First-principles data

With WC, we obtain for tetragonal GaAgZr2 (P4/mmm) a cell volume per atom of 18.6 Å³ per atom. With HSE06 hybrid DFT, we obtain for orthorhombic Pt2B (Pnnm) a cell volume per atom of 13.0 Å³ per atom. With r2SCAN meta-GGA, we obtain for monoclinic Sn2CaSrTe3S (Pm) a cell volume per atom of 32.9 Å³ per atom. Calculations on rhombohedral In5As2Sb3 (R3m) (under biaxial strain of -0.75% in the (11-20) plane) with r2SCAN+D4 yield a cell volume per atom of 31.8 Å³ per atom.